| Formula | Symmetry | System | Functional | Result | measured |
|---|---|---|---|---|---|
| NbN | I41md | - | r2SCAN | lattice parameter a 2.905 angstrom; cell parameter along the c axis 10.31 angstrom; density 8.168 g/cm³; mean nearest-neighbor separation 2.219 angstrom; smallest interatomic separation 2.219 angstrom | NbN (hexagonal): density 8.4 g/cm³ |
| ordered W0.5Mo0.5Se2 | P-6m2 | under +2.4% of biaxial strain in the (0001) plane | PBE+D3(BJ) | lattice parameter a 3.358 angstrom; cell parameter along the c axis 12.65 angstrom | - |
| W6Re | C2/m | vanadium incorporated on the W sublattice (next to 2 Re and 6 W), 16.7% V | r2SCAN | lattice parameter a 17.98 angstrom; cell length b 4.425 angstrom; cell parameter along the c axis 2.720 angstrom; ⟨dNN⟩ (dopant site, 8-fold coordination) 2.692 angstrom; change in cell volume per atom -2.363 % | - |
| Ga3PAs2 | P3m1 | Se substituting for As (site 3 of 4), 25% Se | LDA | lattice parameter a 3.971 angstrom; cell parameter along the c axis 19.11 angstrom; ⟨dNN⟩ (dopant site, 4-fold coordination) 2.482 angstrom; change in cell volume per atom 2.360 % | - |